Compound & Space group & measured & Functional & Density [g/cc] & Average nearest-neighbour interatomic distance [Å] & a [Å] & Cell length c [Å] & Mean Ti-site bond distance (CN = 6) [Å] \\
\hline
anatase TiO2 & I41/amd & density 3.84 g/cm³ (anatase, specific gravity), a = 3.786 Å (anatase, 298 K) & PBEsol & 3.903 & 1.929 & 3.773 & 9.551 & 1.947 \\